Computed values

Task: estimate the SCAN result for Ti4RuAlC2 (P-6m2, hexagonal) (remark: doubtful: it includes the strain energy of another functional's geometry).
Answer: E_f -0.7 eV atom⁻¹

Task: estimate the PBEsol+SOC result for Fe2Ni9Pb (P4/mmm, tetragonal).
Answer: magnetization M 0.8 μB per atom

Task: estimate the PBEsol result for ordered Mg6AgAl0.5Ga0.5 (Cmmm, orthorhombic).
Answer: D(E) averaged from about 0.4 eV below to about 0.4 eV above E_F 0.381 states/eV per atom

Q: What does r²SCAN give for MgLa3O (Pm-3m, cubic) (uniaxially strained by +1% along [001])?
A: The mass per unit volume is 5.617 g cm⁻³, the average nearest-neighbor distance ⟨d_NN⟩ is 2.773 Å, the distance from magnesium to the closest atom in its first coordination shell is 3.613 Å, the longest Mg bond length in the first coordination shell is 3.636 Å and the mean ε_trans is -0.248 %.